Within PBEsol, In4AlBN6 in P3m1 (at 4 GPa) is found to have a volume change of -2.498 %.
Within PBE+D3(BJ), CdSn2ZnO4 in P4mm (at 6 GPa) is found to have a volume change of -12.02 %.
Within rev-vdW-DF2, AsAl₃B₂N₆ in #156 (at p = 3 GPa) is found to have a volume change of -1.838 %.
GaIn₂AsSb₂ in #156 (at p = 3 GPa) was studied in PBE, where its volume change equals -5.936 %.
SnTi₂Pb₃O₉ in #123 (at p = 3 GPa) was studied in r2SCAN, where its volume change equals -1.559 %.
InGa6As7 in R3m (at 4 GPa) was studied in PBEsol, where its volume change equals -5.194 %.
ZrAl₂PbO₆ in #123 (at p = 12 GPa) was studied in PBEsol, where its volume change equals -5.015 %.
Within PBEsol, In₂CuCo in #187 (at p = 3 GPa) is found to have a volume change of -2.830 %.
Within PBEsol, Ag₂Ge₂O₃ in #166 (at p = 6 GPa) is found to have a volume change of -5.819 %.
Zr₃HfO₈ in #166 (at p = 5 GPa) was studied in PBE, where its volume change equals -1.983 %.
Within r2SCAN, BiInCu₄ in #187 (at p = 4 GPa) is found to have a volume change of -4.236 %.
VGe2Sb in P3m1 (at 4 GPa) was studied in r2SCAN+D3(BJ), where its volume change equals -6.970 %.
BiLa₂MgO₆ in #148 (at p = 12 GPa) was studied in PBEsol, where its volume change equals -8.517 %.
MoNbSnSe₆ in #156 (at p = 8 GPa) was studied in rev-vdW-DF2, where its volume change equals -12.03 %.
Within PBE+D3(BJ), ReMo₃S₈ in #187 (at p = 0.5 GPa) is found to have a volume change of -0.954 %.
Within PBE, EuCO3 in R3m (at 12 GPa) is found to have a volume change of -16.73 %.